Simulation summary

According to r2SCAN meta-GGA, CeSrN2 (#166) has a mean electron effective mass of 7.90 electron masses.
According to r2SCAN meta-GGA, Zn2InTeO6 (C2/c) has a mean electron effective mass of 1.70 electron masses.
According to r2SCAN+rVV10, TlAg2InBr6 (R3) has a mean electron effective mass of 1.00 electron masses.
At the r2SCAN+rVV10 level, NpTb2Rb2S6 (#12) shows a mean electron effective mass of 5.60 electron masses.